Calculated properties

r2SCAN+rVV10 gives 1T-Gd2CCl2 a barrier to sliding of 1.15 meV/Å² and a barrier to sliding, at the harder gap if there are two of 1.15 meV/Å².